| Compound | Functional | Remark | log10 of the desorption rate constant in s⁻¹ at 200 °C | log10 of the desorption rate constant in s⁻¹ at 300 °C | log10 of the desorption rate constant in s⁻¹ at 400 °C |
|---|---|---|---|---|---|
| CH₃CHCHCCH_ads on molybdenum (321) | detailed balance with unit sticking on RPBE//rev-vdW-DF2 | the same calculation in rev-vdW-DF2 missed its lab check on binding energies | -12.8 | -7.1 | -3.2 |
| HN(CH3)2 adsorbed on Cu(111) | detailed balance with unit sticking on rev-vdW-DF2 | this method missed its lab check on binding energies | 8.3 | 9.7 | 10.7 |
| SiF₃CH₃/δ-Ni₂Si(100) (Ni-terminated, axes b < a < c) | detailed balance with unit sticking on optB88-vdW//rev-vdW-DF2 | the same calculation in rev-vdW-DF2 missed its lab check on binding energies | 10.9 | 11.6 | 12.1 |
| Al(N(CH₃)₂)2Cl/γ-TiAl(110) (Al-terminated) | detailed balance with unit sticking on r2SCAN+rVV10//rev-vdW-DF2 | the same calculation in rev-vdW-DF2 missed its lab check on binding energies; the slab's lower magnetic state isn't used | -11.7 | -6.2 | -2.4 |